DFT results

tetragonal RhPt2Zn3 (P4/mmm), (1 1 0) surface, 10.7 Å film / BEEF-vdW (remark: doubtful) / density of states within about 0.2 eV of the Fermi level 0.416 states/eV per atom